Calculated properties

MnPF (space group P-1) by DFT (r2SCAN) -> me* (15° from [100]) 0.55 m_e, me* at 19° from the (010) plane normal 1.2 m_e, me* at 7° from the ab-plane normal 3.6 m_e
Fe2CrO5 (space group C2/c) by r2SCAN+U -> effective electron mass at 5° to the [101] direction 12 m_e, effective electron mass at 17° to the [10−1] direction 33 m_e
CaLaGaO4 (space group Pnma) by DFT (r2SCAN) -> electron effective mass along [100] 0.48 m_e, conduction-band effective mass along c 0.49 m_e, electron m* (∥ b) 0.52 m_e
Ni3Cr2O8 (space group C2221) by r2SCAN+U -> conduction-band effective mass along c 2.0 m_e, electron effective mass along [100] 2.7 m_e, electron m* (∥ b) 3.5 m_e
MgHfCl6 (space group P-31c) by r2SCAN+rVV10 -> ab-plane effective electron mass 5.5 m_e, conduction-band effective mass along c 21 m_e
KGaSi3O8 feldspar (space group P-1) by DFT (r2SCAN) -> electron effective mass at 5° from the c axis 0.50 m_e, conduction-band effective mass 6° off the bc-plane normal 0.51 m_e, electron effective mass me* (23° off the b-axis) 0.53 m_e
RbPb3Cl7 (space group C2/m) by r2SCAN+rVV10 -> conduction-band effective mass 17° off the bc-plane normal 0.35 m_e, electron m* (∥ b) 0.53 m_e, electron effective mass at 17° from the c axis 1.9 m_e
Li2TeO3 (space group P-1) by r2SCAN+rVV10 -> me* at 29° from the (010) plane normal 0.57 m_e, effective electron mass at 16° to the [110] direction 1.4 m_e, electron effective mass at 18° from the c axis 2.5 m_e